When NH3-based thermal ALD of ruthenium from [Ru(acac)2(CO)2] on Ru(10-11) (doses: 10 Pa for 2 s then 100 Pa for 10 s, with 5 s purges, acac: acetylacetonate) is calculated with a mean-field microkinetic model on r2SCAN+rVV10//rev-vdW-DF2 (worse than guessing on published processes) (remark: this model missed its lab check; the precursor already loosens a ligand as it lands; the model has no sink for the precursor's carbon, so any that stays limits growth; no growth of Ru, with solid C favoured; that may be false, as this functional puts deposition too far uphill), the net GPC (Ru, 100 °C) is 0.00 atoms/nm², the net GPC (Ru, 200 °C) is 0.00 atoms/nm² and the net GPC (Ru, 300 °C) is 0.0076 atoms/nm².